| Compound | Symmetry | Theory | Result |
|---|---|---|---|
| NaGe3AsP2 | Pmc21 | r2SCAN meta-GGA | minimum Ge–P interatomic distance 2.32 Å; minimum Ge–As interatomic distance 2.43 Å; minimum Na–P interatomic distance 2.96 Å |
| C19H12F6O | Pc | r²SCAN+rVV10 | Vzz(O) -16.7 ×10²¹ V/m²; asymmetry parameter of the electric field gradient at O 0.13; O NQCC (absolute value) 10.4 MHz; position of the highest-frequency peak in the oxygen NQR spectrum 3.10 MHz |
| CuRuO(AsO₄) | P1̄, #2 | r2SCAN meta-GGA | As NQCC (absolute value) 33.9 MHz; position of the highest-frequency peak in the arsenic NQR spectrum 17.4 MHz |
| ZnFeVO₄ | C2/m, #12 | r²SCAN+U | B/G 2.63; speed of sound (longitudinal) 7.30 km/s; shear sound velocity 3.67 km/s; vm 4.12 km/s; Debye temperature θD 556 K; minimum lattice thermal conductivity κ_min 1.7 W/m·K |